HSE06 on r²SCAN geometries predicts that an O atom (bonded to 3 In; 3.28 Å from the defect) at an O vacancy holding one H (charge -1; as H on metal; the missing O was bonded to 2 In and 1 Ga; nearest metals Ga at 1.7 Å, In at 2.6 Å, Ga at 3.2 Å, Zn at 3.3 Å and In at 3.5 Å) in amorphous InGaZnO4 with a low mass density of 4.75 g cm⁻³ (remark: such values missed their lab check; a learned potential made the glass; it may ionize in a larger cell; metals trap two of the electrons, and in HSE06 such forms are almost never as stable as charge +1) has an oxygen-17 quadrupolar coupling C_Q of 4.43 MHz.

DFT-r2SCAN predicts that an O atom (bonded to 3 In and 1 Zn; 2.92 Å from the defect) at an O vacancy (charge 0; the missing O was bonded to 2 In and 2 Zn; nearest metals Zn at 1.7 Å, In at 2.0 Å, Zn at 2.3 Å, In at 2.5 Å and In at 3.2 Å) in In-Ga-Zn oxide (amorphous, 3:1:2 metal atomic ratio) (remark: such values missed their lab check; a learned potential made the glass; it may ionize in a larger cell) has an oxygen-17 quadrupolar coupling C_Q of -2.16 MHz and an EFG asymmetry parameter η of 0.69.

HSE06 on r²SCAN geometries predicts that an O atom (bonded to 1 In, 2 Ga and 1 Zn; 2.74 Å from the defect) at an O vacancy (charge +2; the missing O was bonded to 2 In and 1 Zn; nearest metals Zn at 2.1 Å, In at 2.2 Å, In at 2.3 Å, In at 3.3 Å and Zn at 3.5 Å) in In-Ga-Zn oxide (amorphous, 2:1:3 metal atomic ratio) (remark: such values missed their lab check; a learned potential made the glass) has an oxygen-17 quadrupolar coupling C_Q of 3.58 MHz.

DFT-r2SCAN gives an O atom (bonded to 4 In; 3.53 Å from the defect) at interstitial H (charge -1; as a hydroxyl; nearest metals In at 2.6 Å, Ga at 2.8 Å, Ga at 2.8 Å, In at 2.9 Å and Ga at 3.0 Å) in amorphous In-Ga oxide (In:Ga = 3:1) (remark: such values missed their lab check; a learned potential made the glass; it may ionize in a larger cell; metals trap two of the electrons, and in HSE06 such forms are almost never as stable as charge +1) an oxygen-17 quadrupolar coupling C_Q of -2.21 MHz and an EFG asymmetry parameter η of 0.04.

LAK on r²SCAN geometries gives an O atom (bonded to 4 In; 3.18 Å from the defect) at an O vacancy (charge 0; the missing O was bonded to 2 In and 2 Zn; nearest metals In at 1.4 Å, Zn at 2.2 Å, Zn at 2.6 Å, Zn at 2.6 Å and In at 2.7 Å) in amorphous In-Ga-Zn oxide (In:Ga:Zn = 5:1:6) (remark: such values missed their lab check; a learned potential made the glass) an oxygen-17 quadrupolar coupling C_Q of 3.73 MHz.

DFT-r2SCAN predicts that an O atom (bonded to 3 Ga; 2.46 Å from the defect) at an O vacancy holding two H (charge 0; as two H on metals; the missing O was bonded to 3 Ga; nearest metals Ga at 1.9 Å, Ga at 2.0 Å, Ga at 2.4 Å, Ga at 3.3 Å and Ga at 3.4 Å) in amorphous Ga-Zn-O with Ga:Zn = 2:1 (remark: such values missed their lab check; a learned potential made the glass; the sign means little, as η is near 1) has an oxygen-17 quadrupolar coupling C_Q of 4.54 MHz and an EFG asymmetry parameter η of 0.92.

LAK on r²SCAN geometries predicts that an O atom (bonded to 1 In and 3 Zn; 3.13 Å from the defect) at interstitial H (charge +1; as a hydroxyl; nearest metals Zn at 2.6 Å, In at 2.6 Å, In at 2.8 Å, Zn at 2.8 Å and Ga at 3.0 Å) in amorphous In-Ga-Zn oxide (In:Ga:Zn = 1:1:2) (remark: such values missed their lab check; a learned potential made the glass; the sign means little, as η is near 1) has an oxygen-17 quadrupolar coupling C_Q of 0.99 MHz.

LAK on r²SCAN geometries gives an O atom (bonded to 2 In and 1 Zn; 2.86 Å from the defect) at an O vacancy (charge +2; the missing O was bonded to 4 In; nearest metals In at 2.1 Å, In at 2.3 Å, In at 2.6 Å, In at 2.7 Å and Zn at 3.0 Å) in amorphous In-Zn-O with In:Zn = 1:1 (remark: such values missed their lab check; a learned potential made the glass; includes a lasting rearrangement of the glass) an oxygen-17 quadrupolar coupling C_Q of 4.66 MHz.